Simulation summary

Q: What does PET-OMAD-S+D3(BJ) (machine-learned potential) give for Al5As2Sb3 in I-4m2?
A: The C44 is 41.30 GPa, the ν (Hill average) is 0.283, the empirical Vickers hardness estimate is 4.664 GPa, the longitudinal sound speed in the polycrystalline material is 4.928 km s⁻¹, the polycrystalline transverse sound velocity is 2.712 km s⁻¹ and the Debye temperature from elastic constants is 304.9 K.

Task: estimate the PET-OMAD-S (machine-learned potential) result for ScCd2 in P6/mmm.
Answer: C44 25.08 GPa, ν (Hill average) 0.282, longitudinal sound speed in the polycrystalline material 4.029 km s⁻¹, polycrystalline transverse sound velocity 2.219 km s⁻¹ and Debye temperature from elastic constants 267.4 K